Simulation summary

Calculations on rock salt RbCl in Fm$\bar{3}$m with r²SCAN+rVV10 yield a density of 2.86 g/cm³ and a cohesive energy of 3.35 eV/atom. When it is measured, the density is 2.76 g/cm³ (cubic, 298 K) and the cohesive energy is 151.6 kcal/mol.

With r²SCAN+U, we obtain for CoMnO$_2$ in Pna2$_1$ a density of 4.80 g/cm³ and an energy above competing phases of 13 meV/atom.

Calculations on IrLa2I2 in R-3m with GGA-PBE yield a density of 6.31 g/cm³, an energy above competing phases of 31 meV/atom, a cohesive energy of 4.87 eV/atom and a states at Fermi level of 0.66 per eV per atom.

Calculations on AgYF$_4$ in I4/mcm with r²SCAN yield a density of 5.24 g/cm³ and a cohesive energy of 5.10 eV/atom.